DFT results

NbWNi6 [Pmm2], (001) surface
functional: PET-MAD, on structures that it relaxed and DFT didn't
remark: on the first side of (001), next to Ni
MLIP activation barrier E$_{a}$ for dissociation of adsorbed H$_{2}$S at MLIP-optimized geometries: 0.19 eV
transition-state energy for H$_{2}$S dissociation (MLIP energies and geometries): -0.762 eV

Sc2Pt3Si5 [Cmc21], (010) surface
functional: PET-MAD, on structures that it relaxed and DFT didn't
remark: on (010), S next to Sc, H to Sc and Si
MLIP activation barrier E$_{a}$ for dissociation of adsorbed H$_{2}$S at MLIP-optimized geometries: 0.33 eV
transition-state energy for H$_{2}$S dissociation (MLIP energies and geometries): -0.24 eV
E$_{ads}$(dissociated H$_{2}$S, adjacent fragments, MLIP//MLIP): -0.68 eV